| Compound | Symmetry | System | Theory | Remark | Result |
|---|---|---|---|---|---|
| single ruthenium adatom at a B step with a triangular microfacet on Ru(0001), with Mn in every third edge site | - | - | PBEsol | the same calculation in r2SCAN+rVV10 missed its lab check on barriers; a lower route may have been missed; functionals disagree on its spin; the added element's arrangement is assumed | hop barrier on the terrace at the top of the step 0.743 eV |
| amorphous In-Ga-Zn oxide (In:Ga:Zn = 4:2:3) | - | Ga atom (with a share of the trapped electrons; neighbours O at 1.85, 1.85 and 1.87 Å; nearest metal In at 2.57 Å; 2.69 Å from the defect) at interstitial H (charge -1; as a hydroxyl; nearest metals Zn at 2.4 Å, Zn at 2.6 Å, Ga at 2.7 Å, In at 2.8 Å and In at 2.8 Å) | LAK ΔSCF on r2SCAN geometries | not checked against measurements; a learned potential made the glass; metals trap two of the electrons, and in HSE06 such forms are almost never as stable as charge +1; without the cell's charged background, about 0.2 eV higher per unit of positive charge | Ga 2p BE shift vs. mean Ga BE of the defect-free film -0.66 eV |
| solid Co(C13H15)2 (C13H15 has SMILES CC(C)(C)[c-]1ccc2ccccc21) | - | 2 formula units per primitive cell of the P21/c molecular crystal | r2SCAN+rVV10//rev-vdW-DF2 | the same calculation in rev-vdW-DF2 missed its lab check on differences between like compounds | vibrationless sublimation energy Δ_subE at 0 K 146.7 kJ/mol; Δ_subH at 298 K (approximated by static Δ_subE − 2RT) 141.7 kJ/mol |
| interstitial H in non-crystalline In-Ga oxide of metal ratio In:Ga = 1:2 | - | 180-atom cell, configuration 5, Fermi energy at the conduction band edge, ½H2 reference | HSE06 | a learned potential made the glass; not checked against measurements; includes a lasting rearrangement of the glass | formation energy of a hydroxyl with two nearby trapped electrons at the most stable site in charge state -1 0.11 eV |
| amorphous In-Ga-Zn oxide (In:Ga:Zn = 1:3:2) | - | O atom (bonded to 2 Ga and 1 Zn; 3.80 Å from the defect) at an O vacancy (charge +2; the missing O was bonded to 1 Ga and 2 Zn; nearest metals Zn at 2.4 Å, Zn at 2.6 Å, Ga at 2.8 Å, Ga at 3.4 Å and Ga at 3.4 Å) | r²SCAN | such values missed their lab check; a learned potential made the glass | ¹⁷O quadrupole coupling constant (C_Q) 3.87 MHz; asymmetry parameter of the nuclear quadrupole interaction 0.22 |
| a-HfF4 | - | ligand transfer F* + Hhfac → hfac* + HF, which hands hfac to a top Hf atom (originally bonded to 6 F), 1.39 nm^2 surface supercell | ωB97M-V//r2SCAN+rVV10 | r2SCAN+rVV10 missed its lab check on barriers; a lower path may exist; one site of one small amorphous model; the product has a lower form; the saddle may be that of another motion | overall barrier including desorption (largest rise from any state to a later one) 1.89 eV |
| gaseous InMe2(OCH2CF3)⁺ | - | doublet, cation of: dimethyl(2,2,2-trifluoroethoxo)indium | ωB97X-D3(BJ) | - | zero-point energy 3.188 eV |
| otherwise Cl-covered Si(001)-2×1 | - | reaction Si3H8(g) → SiH(SiH3)2* + H* (dissociative adsorption) at the two atoms of one dimer (bare Si and bare Si), 2.36 nm² cell | transition-state theory on HSE06-D3(BJ)//r2SCAN+rVV10 | r2SCAN+rVV10 missed its lab check on barriers | log10 k for the surface reaction of the adsorbed reactant (k in s⁻¹, 1000 °C) 11.9 |
| O2Si | - | lattice O atom given an initial recoil energy, α-quartz type, PKA coordinated by 2 Si, 180-atom supercell, 0 K, recoil direction [0.1 0.09 -0.19 1], 54° from the direction to a bonded neighbor, impact parameter 1.3 Å with the Si atom 1.0 Å ahead, PKA energy 15.7 eV, single trajectory | RPBE on r2SCAN geometries | not checked against measurements | maximum potential energy along the trajectory relative to the perfect crystal 11.90 eV |
| superlattice built from repeated rutile TiO2/HfO2 (110) bilayers | - | 1 and 3 cation planes in turn, stress-free, space group Pm, the ideal rutile cell's axes a ≤ b, single domain at 0 K and fixed strain | PBEsol | the same calculation in r2SCAN+rVV10 missed its lab check; the cell is polar, so this may be a frozen ferroelectric's response; undoped rutile TiO2 comes out much too soft | cross-plane relative permittivity εr between applied fields of ±1 MV/cm 32.3; polarization change ΔP⊥ under 1 MV/cm applied normal to the layers 2.77 μC/cm²; capacitive energy density with an electric field of 1 MV/cm across the layers 1.38 J/cm³ |
| cubic Cu | #225 | suspended 0.85 nm diameter [111]-oriented nanowire, 31 atoms/cell, 300 K, I ∥ wire axis | RPBE on rescaled r2SCAN geometries | not checked against measurements | Sharvin conductance at a Fermi-level offset of -0.2 eV 3.09 G₀; Sharvin conductance at a Fermi-level offset of -0.1 eV 6.14 G₀; Sharvin conductance at a Fermi-level offset of +0.1 eV 5.81 G₀; Sharvin conductance at a Fermi-level offset of +0.2 eV 4.94 G₀ |
| surface reaction NH2(ads) + O(ads) → NH(ads) + OH(ads) on Ni-terminated δ-Ni2Si(100) in the b < a < c setting | - | - | harmonic transition-state theory on rev-vdW-DF2 | this method missed its lab check on barriers | lg(k_rev/s⁻¹) at 300 °C, site-normalised, unit coverages 10.8 |
| a-InGaZnO4 (cooling rate 270 K/ps) | - | In atom (bonded to 5 O and 1 H; to 5 O without the defect; 1.98 Å from the defect) at interstitial H (charge -1; as H on metal; nearest metals Zn at 1.7 Å, In at 2.0 Å, Zn at 2.1 Å, Ga at 2.7 Å and Ga at 3.4 Å) | HSE06 on r2SCAN geometries | such values missed their lab check, which had only other elements; a learned potential made the glass; usually not the lowest form at this charge | C_Q(¹¹⁵In) -119 MHz |
| indium gallium oxide (amorphous, 1 In per 1 Ga) | - | O atom (bonded to 3 In and 1 Ga; 2.96 Å from the defect) at interstitial H (charge +1; as a hydroxyl; nearest metals In at 2.7 Å, In at 2.7 Å, In at 2.9 Å, Ga at 2.9 Å and In at 3.0 Å) | r²SCAN | such values missed their lab check; a learned potential made the glass | ¹⁷O quadrupole coupling constant (C_Q) 1.42 MHz; asymmetry parameter of the nuclear quadrupole interaction 0.60 |
| uncovered (111) face of iridium | - | surface Ir atom (bonded to 9 Ir, and to Cl of the adsorbate; level with the adsorbate-free surface's top heavy atom; one of 4 alike) beside reacted Si2Cl6 (split into Cl2Si (on Ir), Cl3Si (on Ir) and Cl (on Ir)), areal coverage of 0.98 per square nanometer | RPBE ΔSCF on r2SCAN+rVV10 geometries | its lab check passed, but had no case like this; other products may be lower | Ir 4f7/2 BE (vs. EF, one-point calibration to experiment) 60.50 eV; EB(Ir 4f7/2) − EB(substrate Ir 4f7/2) -0.31 eV |
| bare alpha-Al2O3 (0001) | - | F atom (in F5Mo; bonded to Mo; one of 2 alike) of the adsorbed product of the step MoF6 → MoF5* + F*, areal coverage of 0.73 per square nanometer | r2SCAN ΔSCF on r2SCAN+rVV10 geometries | its lab check passed, but had no case like this; the product may have lower forms; less sure, as electrons probably drifted into a level that the hole pulls down | F 1s BE (vs. E_vac of the adsorbate-free surface, one-point calibration to experiment) 689.64 eV |
| gas-phase reaction Hf(NMe2)3(NEt2) → Hf(NHEt)(NMe2)3 + C2H4 | - | - | PBE0-D3(BJ) | not checked against measurements | one-step activation enthalpy at 298 K 267.0 kJ/mol; ΔS‡ (298 K, 1 bar), one step -3 J/(mol K) |
| gaseous Co(nacnac)3 | - | nacnac: N,N'-dimethyl-2,4-pentanediiminato | ωB97M-V//PBE0-D3(BJ) | - | electronic ground-state spin multiplicity 1 |
| Σ11 (113) symmetric tilt grain boundary about the [1-10] axis in fluorite CoSi2, with Sn substituting for Co | - | segregant areal density 1.07 nm^-2 | PBEsol + Landauer transport | the same calculation in r2SCAN missed its lab check on pure metals' clean boundaries; may not be converged | ΔRA relative to the clean boundary 0.47 fΩ m²; RA 2.34 fΩ m²; average electron reflection coefficient 65.5 %; Landauer conductance per unit area 0.2797 ×10¹⁵ S/m² |
| isolated system of one neutral calcium atom and one neutral mercury atom | - | unrestricted formalism, lowest electronic state obtained | scalar-relativistic ωB97M-V | unlike r2SCAN's | number of spin-up minus spin-down electrons with the atoms 2.2 Å apart 0.00; number of spin-up minus spin-down electrons with the atoms 2.4 Å apart 0.00 |
| polar o-phase (Pca21) HfO2 (101) film with 8 layers of metal ions and vacuum on both sides | - | polar direction c, strained -1.5% along both in-plane directions, compensating ions added per 35 Å² cell: 1 OH⁻ on the positive side, 1 H⁺ on the negative side | r2SCAN+rVV10 | not checked against measurements; sensitive to the arrangement of H; the k-mesh can miss a band edge | IE (positive polar face) 6.17 eV; ionisation potential at the negatively polarised face 6.05 eV; P+ surface electron affinity 1.76 eV; EA of the negatively polarized surface 1.64 eV; theoretical Eg (counting any surface states) 4.41 eV |
| CN adlayer on the Al/Rh-terminated RhAl(110) surface | - | cell cross-section 1.01 nm^2 | r2SCAN+rVV10//rev-vdW-DF2 | not checked against measurements | E_f/adsorbate (mean) at 1.0 per nm², gas references CH4, NH3 and H2 2.41 eV; E_f/adsorbate (mean) at 3.0 per nm², gas references CH4, NH3 and H2 2.38 eV; E_f/adsorbate (mean) at 4.0 per nm², gas references CH4, NH3 and H2 2.39 eV; E_f/adsorbate (mean) at 5.9 per nm², gas references CH4, NH3 and H2 2.58 eV; E_f/adsorbate (mean) at 7.9 per nm², gas references CH4, NH3 and H2 2.80 eV; E_f/adsorbate (mean) at 15.8 per nm², gas references CH4, NH3 and H2 4.42 eV |
| CHCHCC adsorbed on Al-terminated Al3Ti(110) | - | - | rev-vdW-DF2 | this method missed its lab check | E_form using CH4 gas and H2 gas as references 5.31 eV |
| beta-Si3N4 | P63/m | As on N's site, on the N site with 3 Si neighbours at a mean 1.74 Å, net spin 1 μB at charge -1 and 0 μB at charge -2, in a metastable form at charge -2 | DD-r2SCAN | one charge is never the lowest (negative U) | transition level ε(1−/2−) measured from the VBM 5.83 eV; transition level ε(1−/2−) measured down from the CBM 1.12 eV |